With HSE06-D3(BJ)//r2SCAN+rVV10, we obtain for the reaction O-H* + CoCl2(tmeda) → O-CoCl(tmeda)* + HCl (first ligand exchange; tmeda = tetramethylethylenediamine) on α-cristobalite SiO2(101) surface with a single-silanol density of 4.9 nm⁻² (in-plane supercell area 1.63 nm²) (remark: not checked against measurements) an adsorption energy prior to reaction, negative for binding of -1.32 eV, a reaction energy from separated reactants to separated products of -0.15 eV, an E(separated products, best site found) − E(separated reactants) of -0.31 eV, a reaction energy ΔE, separated reactants → adsorbed products (before desorption) of -0.28 eV and a desorption energy of the volatile product of 0.13 eV.